Q: What does r2SCAN on r2SCAN+rVV10 geometries give for a surface Ru atom (bonded to 9 Ru, and to Si of the adsorbate; level with the adsorbate-free surface's top heavy atom; one of 2 alike) beside reacted SiH2 (split into SiH (on Ru) and H (on Ru)) on bare Ru(0001) (coverage 0.99 per nm²) (remark: other products may be lower)?
A: The ground-state Bader charge of Ru is -0.26 e and the final-state Bader charge of Ru, including the core-hole charge is -0.52 e.